Calculated properties

β-Ga2O3 (C2/m, no. 12), Ga-site Ca neighboring Ga-site Li, charge -2, spin 1/2, on the Ga site with 4 O at a mean 1.84 Å and the Ga site with 6 O at a mean 2.00 Å, about C1 symmetry, nucleus: O with 1 Ga at 1.93 Å, 1 Li at 1.95 Å and 1 Ca at 2.28 Å, with the most spin by HSE06 => ¹⁷O A_iso -41.3 MHz, axial component of the ¹⁷O hyperfine tensor, (A∥ − A_iso)/2 -131 MHz, ¹⁷O quadrupole coupling constant -15.7 MHz, asymmetry of the EFG tensor 0.39, N↑ − N↓ in the atom's Voronoi cell 0.901 electrons, s contribution to the site's PAW-sphere spin magnetisation 0.012 electrons
HfO2 (Pca21), Sc on Hf's site next to Ti on Hf's site, charge 0, spin 1/2, about C1 symmetry, nucleus: O with 1 Ti at 2.03 Å and 2 Hf at 2.08 to 2.16 Å, 2.56 Å from the atom with the most spin by PBEsol on HSE06 geometries (remark: a lower, rearranged state exists; the electron may be partly the host's own) => ¹⁷O A_iso -7.38 MHz, axial component of the ¹⁷O hyperfine tensor, (A∥ − A_iso)/2 -18.2 MHz, ¹⁷O quadrupole coupling constant -1.29 MHz, N↑ − N↓ in the atom's Voronoi cell 0.118 electrons